We ran r²SCAN on hexagonal LiDySn in P63mc and found that its plasma energy ħω_p is 1.79 eV, its vF,rms is 3.93 ×10⁵ m/s, its ρλ is 64.6 ×10⁻¹⁶ Ω m², its lowest plasma frequency ωp is 1.61 eV, its largest principal plasma frequency is 1.88 eV and its resistivity–mean free path product along the best axis is 61.4 ×10⁻¹⁶ Ω m².
We ran r²SCAN on tetragonal Co2IrAl3 in P4/mmm and found that its size of the spin moment per cobalt atom with spin-orbit interaction included is 0.64 μ_B.
When RhGeO4 in I41md is calculated with r²SCAN, the Curie temperature TC is 105 K, the magnetic transition temperature from mean-field theory (MFT) is 208 K, the TCW is 208 K and the magnon band width is 265 meV.
When monoclinic La6Bi2Sb3Se in C2/m is calculated with r2SCAN+rVV10, the compression modulus is 58 GPa.
We ran r²SCAN on hexagonal Ba2Sr3Al5Ge in P-6m2 and found that its stiffness coefficient c11 is 65.1 GPa, its stiffness coefficient c12 is 25.3 GPa, its stiffness coefficient c13 is 19.7 GPa, its stiffness coefficient c33 is 69.2 GPa and its stiffness coefficient c44 is 23.3 GPa.
When monoclinic Ag3VO4 in C2/c is calculated with r²SCAN, the Vzz at the V nucleus is 1.86 ×10²¹ V/m², the η of the EFG at V is 0.45, the modulus of the vanadium nuclear quadrupole coupling e²Qq/h is 2.34 MHz and the highest V NQR frequency is 0.490 MHz.
When triclinic C18H16Cl2N2O2 in P-1 is calculated with r2SCAN+rVV10, the 2p orbital population per N atom (occupied states) is 4.1, the centre of gravity of the occupied N 2p states with respect to the top of the valence band is -5.37 eV, the 3p orbital population per Cl atom (occupied states) is 5.1 and the centre of gravity of the occupied Cl 3p states with respect to the top of the valence band is -2.99 eV.
When Mg2ZrTiN4 in P2/m is calculated with r²SCAN, the formation energy is -1.55 eV per atom.
We ran r²SCAN on tetragonal Sc4ZrIn3 in I4/mmm and found that its compression modulus is 75 GPa.
We ran r²SCAN on tetragonal TaNiPdPt in I-4m2 and found that its g(EF) is 0.37 per eV per atom.
We ran r²SCAN on monoclinic Mn3Pt7 in C2/m and found that its logarithmic derivative of the magnetic moment with respect to volume is 0.43 and its K is 210 GPa.
We ran r²SCAN on tetragonal V2FePt in P4/mmm and found that its real part of the dielectric function at 633 nm is -0.16 and its imaginary dielectric function ε2(633 nm) is 24.
When tetragonal Sr2MgRh4As3 in P-4m2 is calculated with r²SCAN, the g(EF) is 0.59 per eV per atom.
When orthorhombic La3PdAu2Hg2In in Amm2 is calculated with r²SCAN, the 5p orbital population per In atom (occupied states) is 2.2 and the EF-referenced center of mass of the occupied In 5p partial DOS is -2.27 eV.
We ran r²SCAN on orthorhombic Pb2TiO4 in Pnma and found that its band gap pressure coefficient is -19.0 meV/GPa, its computed dE_g/d ln V is 1.28 eV, its computed volume deformation potential of the minimum direct band gap is 2.45 eV and its K is 67.5 GPa.
When triclinic Cr2Mn21C6 in P1 is calculated with r²SCAN, the magnetization M is 0.11 μB/atom.
When LaHg3 in P63/mmc is calculated with r²SCAN, the imaginary part of the dielectric constant due to interband transitions at 3 eV is 13 and the imaginary part of the dielectric constant due to interband transitions at 5 eV is 4.9.
When tetragonal Ru2Al3 in I4/mmm is calculated with r²SCAN, the plasma energy ħω_p is 4.40 eV, the vF,rms is 6.54 ×10⁵ m/s, the ρλ is 16.9 ×10⁻¹⁶ Ω m², the lowest plasma frequency ωp is 3.05 eV, the largest principal plasma frequency is 4.94 eV and the resistivity–mean free path product along the best axis is 13.8 ×10⁻¹⁶ Ω m².
When trigonal Sc3Rh2Ir in P-3m1 is calculated with r²SCAN, the stiffness coefficient c11 is 249 GPa, the stiffness coefficient c12 is 116 GPa, the stiffness coefficient c13 is 115 GPa, the stiffness coefficient c33 is 251 GPa, the stiffness coefficient c44 is 65.5 GPa and the stiffness coefficient c14 is -0.5 GPa.
We ran r2SCAN+rVV10 on triclinic C14H14B2CuN2O8S4 in P-1 and found that its magnetization is 0.024 T.
When monoclinic Ti3Ta2C4 in C2/m is calculated with r²SCAN, the imaginary part of the dielectric constant due to interband transitions at 3 eV is 14 and the imaginary part of the dielectric constant due to interband transitions at 5 eV is 9.6.
We ran r²SCAN on hexagonal Zr6PdAl2 in P-62m and found that its compression modulus is 110 GPa.
When orthorhombic Ti2AlB2 in Cmmm is calculated with r²SCAN, the Vzz at the Ti nucleus is -1.42 ×10²¹ V/m², the η of the EFG at Ti is 0.56, the modulus of the titanium nuclear quadrupole coupling e²Qq/h is 8.46 MHz, the highest Ti NQR frequency is 1.75 MHz, the Vzz at the Al nucleus is -0.57 ×10²¹ V/m² and the η of the EFG at Al is 0.99.
We ran HSE06 on Lu2SnCl2 in P-3m1 and found that its computed fundamental gap including spin–orbit effects is 0.00 eV.